First-principles data

Calculations on a neutral N atom on P's site in clean InP (110) (1.47 nm² supercell) with r2SCAN+rVV10 (remark: this method missed its lab check) yield a segregation energy from the sixth atomic layer to the top atomic layer (negative if favourable) of 0.05 eV, a segregation energy from the sixth atomic layer to the second atomic layer (negative if favourable) of -0.18 eV, a segregation energy from the sixth atomic layer to the third atomic layer (negative if favourable) of 0.09 eV and a segregation energy from the sixth atomic layer to the fourth atomic layer (negative if favourable) of -0.02 eV.
With ωB97M-V//r2SCAN+rVV10, we obtain for a neutral As atom on N's site in clean AlN (101̄0) (1.23 nm² supercell) (remark: r2SCAN+rVV10 missed its lab check) a segregation energy from the sixth atomic layer to the top atomic layer (negative if favourable) of -4.00 eV, a segregation energy from the sixth atomic layer to the second atomic layer (negative if favourable) of -1.32 eV and a segregation energy from the sixth atomic layer to the fourth atomic layer (negative if favourable) of -0.09 eV.
Calculations on a neutral Si atom on As's site in clean InAs (110) (1.57 nm² supercell) with RPBE//r2SCAN+rVV10 (remark: r2SCAN+rVV10 missed its lab check) yield a segregation energy from the sixth atomic layer to the top atomic layer (negative if favourable) of 0.22 eV, a segregation energy from the sixth atomic layer to the second atomic layer (negative if favourable) of 0.02 eV, a segregation energy from the sixth atomic layer to the third atomic layer (negative if favourable) of 0.05 eV and a segregation energy from the sixth atomic layer to the fourth atomic layer (negative if favourable) of 0.00 eV.
Calculations on a neutral As atom on P's site in clean GaP (110) (1.25 nm² supercell) with ωB97M-V//r2SCAN+rVV10 (remark: r2SCAN+rVV10 missed its lab check) yield a segregation energy from the sixth atomic layer to the top atomic layer (negative if favourable) of -0.24 eV, a segregation energy from the sixth atomic layer to the second atomic layer (negative if favourable) of -0.01 eV, a segregation energy from the sixth atomic layer to the third atomic layer (negative if favourable) of -0.04 eV and a segregation energy from the sixth atomic layer to the fourth atomic layer (negative if favourable) of 0.00 eV.
Calculations on a neutral Cd atom on Al's site in clean AlAs (110) (1.36 nm² supercell) with RPBE//r2SCAN+rVV10 (remark: r2SCAN+rVV10 missed its lab check) yield a segregation energy from the sixth atomic layer to the top atomic layer (negative if favourable) of -0.68 eV, a segregation energy from the sixth atomic layer to the second atomic layer (negative if favourable) of -0.16 eV, a segregation energy from the sixth atomic layer to the third atomic layer (negative if favourable) of -0.04 eV and a segregation energy from the sixth atomic layer to the fourth atomic layer (negative if favourable) of -0.01 eV.
Calculations on a neutral N atom on P's site in clean GaP (110) (1.25 nm² supercell) with RPBE//r2SCAN+rVV10 (remark: r2SCAN+rVV10 missed its lab check) yield a segregation energy from the sixth atomic layer to the top atomic layer (negative if favourable) of -0.14 eV, a segregation energy from the sixth atomic layer to the second atomic layer (negative if favourable) of -0.24 eV, a segregation energy from the sixth atomic layer to the third atomic layer (negative if favourable) of 0.09 eV and a segregation energy from the sixth atomic layer to the fourth atomic layer (negative if favourable) of -0.03 eV.
Calculations on a neutral Sn atom on In's site in clean InN (101̄0) (1.61 nm² supercell) with rev-vdW-DF2//r2SCAN+rVV10 (remark: r2SCAN+rVV10 missed its lab check) yield a segregation energy from the sixth atomic layer to the top atomic layer (negative if favourable) of 0.08 eV, a segregation energy from the sixth atomic layer to the second atomic layer (negative if favourable) of -0.41 eV, a segregation energy from the sixth atomic layer to the third atomic layer (negative if favourable) of 0.08 eV and a segregation energy from the sixth atomic layer to the fourth atomic layer (negative if favourable) of -0.10 eV.
With r2SCAN+rVV10, we obtain for a neutral Ge atom on In's site in clean InAs (110) (1.57 nm² supercell) (remark: this method missed its lab check) a segregation energy from the sixth atomic layer to the top atomic layer (negative if favourable) of -0.50 eV, a segregation energy from the sixth atomic layer to the second atomic layer (negative if favourable) of -0.11 eV, a segregation energy from the sixth atomic layer to the third atomic layer (negative if favourable) of -0.08 eV and a segregation energy from the sixth atomic layer to the fourth atomic layer (negative if favourable) of -0.01 eV.
Calculations on a neutral Sn atom on In's site in clean InSb (110) (1.80 nm² supercell) with rev-vdW-DF2//r2SCAN+rVV10 (remark: r2SCAN+rVV10 missed its lab check) yield a segregation energy from the sixth atomic layer to the top atomic layer (negative if favourable) of -0.33 eV, a segregation energy from the sixth atomic layer to the second atomic layer (negative if favourable) of -0.04 eV, a segregation energy from the sixth atomic layer to the third atomic layer (negative if favourable) of -0.07 eV and a segregation energy from the sixth atomic layer to the fourth atomic layer (negative if favourable) of -0.01 eV.
Calculations on a neutral Bi atom on Sb's site in clean AlSb (110) (1.61 nm² supercell) with RPBE//r2SCAN+rVV10 (remark: r2SCAN+rVV10 missed its lab check) yield a segregation energy from the sixth atomic layer to the top atomic layer (negative if favourable) of -0.33 eV, a segregation energy from the sixth atomic layer to the second atomic layer (negative if favourable) of -0.03 eV, a segregation energy from the sixth atomic layer to the third atomic layer (negative if favourable) of -0.04 eV and a segregation energy from the sixth atomic layer to the fourth atomic layer (negative if favourable) of -0.01 eV.